Relaxed structures from a DFT study of a free-standing 0.79 nm diameter [110] nanowire of Al3Hf (I4/mmm); D022 structure, 16 atoms per repeat

They can include metastable forms, forms that only their symmetry keeps from distorting, and reference structures, such as a clean host or a free molecule. Many lattices were held, and may come from another functional.

A wire (12 Al and 4 Hf atoms), relaxed in PBEsol:
16
Lattice="5.5423 0 0 0 18.7 0 0 -9.35 16.1947" pbc="T F F"
Al 1.386 4.675 4.628
Al 4.157 4.675 4.628
Hf 0 3.185 6.504
Al 2.771 3.178 6.534
Al 0 6.172 6.534
Hf 2.771 6.165 6.504
Al 1.436 1.943 8.634
Al 4.106 1.943 8.634
Al 1.386 4.675 8.573
Al 4.157 4.675 8.573
Al 1.335 7.407 8.634
Al 4.207 7.407 8.634
Al 0 3.193 10.506
Al 2.771 6.157 10.506
Hf 2.771 3.404 10.766
Hf 0 5.946 10.766

A wire (12 Al and 4 Hf atoms, spin-polarized), relaxed in r2SCAN:
16
Lattice="5.5423 0 0 0 18.7 0 0 -9.35 16.1947" pbc="T F F"
Al 1.386 4.675 4.65
Al 4.157 4.675 4.65
Hf 0 3.17 6.5
Al 2.771 3.166 6.506
Al 0 6.184 6.506
Hf 2.77 6.18 6.5
Al 1.444 1.953 8.636
Al 4.098 1.953 8.636
Al 1.386 4.675 8.575
Al 4.157 4.675 8.575
Al 1.327 7.396 8.636
Al 4.215 7.397 8.636
Al 0 3.194 10.492
Al 2.771 6.155 10.492
Hf 2.771 3.406 10.783
Hf 0 5.944 10.783
